At the r²SCAN level, the Va(S) (q = 0) defect (site 3 of 4) in SrAs2S4 in P1 (35-atom supercell) shows a mean outward shift of the defect site's first shell of neighbours of 0.307 Å and a largest shift of a host atom of 1.819 Å.
According to r²SCAN, the Y(K) (q = 0) defect (site 1 of 2) in K2YSbS4 in P2/m (32-atom supercell) has a mean outward shift of the defect site's first shell of neighbours of -0.386 Å and a largest shift of a host atom of 0.560 Å.
At the r²SCAN level, the Va(Hf) (q = 0) defect in CoHfF6 in Fm-3m (32-atom supercell) shows a mean outward shift of the defect site's first shell of neighbours of 0.290 Å and a largest shift of a host atom of 0.290 Å.
At the r²SCAN level, a neutral Sb-on-In antisite (site 7 of 8) in In4P2AsSb in Pm (32-atom cell) shows a mean outward shift of the defect site's first shell of neighbours of 0.107 Å and a largest shift of a host atom of 0.117 Å.
According to PBEsol, the Va(Sn) (q = 0) defect (site 1 of 2) in Fe3Sn4 in C2/m (28-atom supercell) has a mean outward shift of the defect site's first shell of neighbours of 0.058 Å and a largest shift of a host atom of 0.361 Å.
At the r²SCAN level, a neutral O vacancy in Sr2TlSbO6 in R-3 (30-atom cell) shows a mean outward shift of the defect site's first shell of neighbours of -0.159 Å and a largest shift of a host atom of 0.617 Å.
At the r²SCAN level, the Ta(Ag) (q = 0) defect (next to 6 Ag, 2 Al and 4 Ti) in Ti2TaAg3Al6 in I4mm (48-atom supercell) shows a mean outward shift of the defect site's first shell of neighbours of 0.004 Å and a largest shift of a host atom of 0.058 Å.
At the r²SCAN level, the Va(Sb) (q = 0) defect (next to 4 In) in In5Al2P4Sb3 in Cm (42-atom supercell) shows a mean outward shift of the defect site's first shell of neighbours of -0.514 Å and a largest shift of a host atom of 0.861 Å.
At the r²SCAN level, a neutral Ca vacancy (site 1 of 3) in Ca5VO6 in C2/m (36-atom cell) (remark: not the ground state) shows a mean outward shift of the defect site's first shell of neighbours of 0.199 Å and a largest shift of a host atom of 0.302 Å.
At the PBEsol level, a neutral Zn vacancy in K2ZnBr4 in P21/m (28-atom cell) (remark: doubtful: the result may have an error that comes from the set-up or the analysis) shows a mean outward shift of the defect site's first shell of neighbours of -0.115 Å.
According to r²SCAN, the Va(Ti) (q = 0) defect (site 2 of 3) in Ti5MoCo4 in P4/mmm (40-atom supercell) has a mean outward shift of the defect site's first shell of neighbours of -0.005 Å and a largest shift of a host atom of 0.275 Å.
According to r²SCAN, the Va(Ru) (q = 0) defect (6-fold site) in Ta6Ru7 in R-3m (52-atom supercell) has a mean outward shift of the defect site's first shell of neighbours of -0.223 Å and a largest shift of a host atom of 0.240 Å.
At the r²SCAN level, the Va(Ge) (q = 0) defect (site 1 of 7) in Ge7C in Imm2 (32-atom supercell) (remark: doubtful: the result may have an error that comes from the set-up or the analysis) shows a mean outward shift of the defect site's first shell of neighbours of 0.332 Å.
At the r²SCAN level, a neutral Nb vacancy in VNbCSn in P-6m2 (32-atom cell) shows a mean outward shift of the defect site's first shell of neighbours of -0.020 Å and a largest shift of a host atom of 0.119 Å.
At the r²SCAN level, a neutral Cu-on-Ta antisite in TaCu3Zn2 in P4/mmm (24-atom cell) shows a mean outward shift of the defect site's first shell of neighbours of -0.060 Å and a largest shift of a host atom of 0.091 Å.
According to r²SCAN, a neutral Zr-on-Hf antisite in Hf2Zr2C3 in P-1 (28-atom cell) has a mean outward shift of the defect site's first shell of neighbours of 0.018 Å and a largest shift of a host atom of 0.020 Å.
According to r²SCAN, a neutral As vacancy (site 3 of 3) in Ga3Al4As7 in R3 (28-atom cell) has a mean outward shift of the defect site's first shell of neighbours of -0.231 Å and a largest shift of a host atom of 0.249 Å.
According to r²SCAN, a neutral Ge vacancy in Zr3Ti3Ge2Si in P31m (27-atom cell) has a mean outward shift of the defect site's first shell of neighbours of 0.015 Å and a largest shift of a host atom of 0.039 Å.
At the PBEsol level, the Va(O) (q = 0) defect (site 1 of 2) in La2NiGaO6 in C2/m (40-atom supercell) shows a mean outward shift of the defect site's first shell of neighbours of 0.004 Å and a largest shift of a host atom of 0.161 Å.
According to r²SCAN, the Va(Zr) (q = 0) defect in Zr3TiNb3N8 in R-3m (30-atom supercell) has a mean outward shift of the defect site's first shell of neighbours of 0.086 Å and a largest shift of a host atom of 0.145 Å.
According to r²SCAN, the Va(Ru) (q = 0) defect (site 2 of 4) in Ru2Co3Ni in Pm (36-atom supercell) has a mean outward shift of the defect site's first shell of neighbours of -0.038 Å and a largest shift of a host atom of 0.073 Å.
At the r²SCAN level, a neutral C vacancy in V2CGe in R3m (28-atom cell) shows a mean outward shift of the defect site's first shell of neighbours of 0.008 Å and a largest shift of a host atom of 0.048 Å.
At the HSE06 level, the Va(O) (q = 0) defect (site 1 of 2) in ScInO3 in R3 (40-atom supercell) shows a mean outward shift of the defect site's first shell of neighbours of -0.061 Å and a largest shift of a host atom of 0.560 Å.
According to r²SCAN, the Va(Mg) (q = 0) defect (site 2 of 2) in Mg3La4 in Cmmm (28-atom supercell) has a mean outward shift of the defect site's first shell of neighbours of 0.019 Å and a largest shift of a host atom of 0.215 Å.